Calculations on Mo4Pd7Pt (space group C2, no. 5) with AM05 (remark: doubtful: it includes the strain energy of another functional's geometry) yield a heat of formation of -0.2 eV per atom. With HSE06, we obtain for the (110) surface of Zn3S2Se (space group Cmc21) (11.3 Å film) an E_vac − E_CBM of 3.3 eV. With BEEF-vdW, we obtain for Ta_Ti in A15 Ti3Pd (1 of 24 replaced) (remark: doubtful: it includes the strain energy of another functional's geometry) a substitution energy of 0.2 eV. Calculations on the (010) surface of MgCdS2 (space group Pmmn) (10.6 Å film) with MS2 yield an E_vac − E_CBM of 3.7 eV.